Calculated properties

cubic ZrO2 (Fm-3m), at 4 GPa
functional: r²SCAN
remark: without LO-TO splitting
top optical phonon: 587 cm⁻¹
experiment: ZrO2 (monoclinic, P21/c) at ambient pressure: highest zone-centre phonon = 757 cm⁻¹ (highest Raman-active mode, Raman spectroscopy)

WMoO6 (P21), +3% uniaxial strain along [010], other dimensions held
functional: PBEsol
remark: doubtful
shortest distance from W to its first shell of neighbours: 1.773 Å
longest distance from W to its first shell of neighbours: 2.159 Å

ordered GeS0.5Se0.5, sheet
functional: PBE
remark: doubtful
electron affinity: 3.26 eV

Zr2NbCN2 (Pm)
functional: MACE-MPA-0 (machine-learned potential)
remark: without LO-TO splitting
top optical phonon: 589 cm⁻¹

Mg2CdZn2O5 (R3m), +2.25% biaxial strain in the (10-10) plane, other dimensions held
functional: PBE
mean distance to the nearest neighbour: 2.039 Å
shortest distance from Cd to its first shell of neighbours: 2.199 Å
longest distance from Cd to its first shell of neighbours: 2.280 Å

Fe2S3 (R-3c), +1.5% uniaxial strain along [0001]
functional: PBE
volume: 13.9 Å³ per atom

VHf2NbO8 (Cmm2)
functional: PBE
largest spin moment on one atom: 1.651 μB

ZnMnTe2 (Pmmm)
functional: PBE
remark: doubtful: it includes the strain energy of another functional's geometry
energy of formation: -0.10 eV per atom

LaCuCoSn2 (P4/nmm)
functional: PBE
energy of formation: -0.42 eV per atom

ordered Nb0.5Ta0.5W (P2/m)
functional: revPBE+SOC
density of states within about 0.2 eV of the Fermi level: 0.679 states/eV per atom
mean Fermi velocity: 5.657 10⁵ m/s

BiSbSeTe2 (P21/m), +2.4% biaxial strain in the (010) plane
functional: PBE+D3(BJ)
lowest optical phonon at the zone centre (negative if imaginary): 37.94 cm⁻¹

AlGa3P4 (P-43m), -2.4% biaxial strain in the (001) plane
functional: GFN1-xTB (tight binding)
energy relative to the unstrained cell: 8.938 meV/atom
mean in-plane stress, positive in tension: -2.776 GPa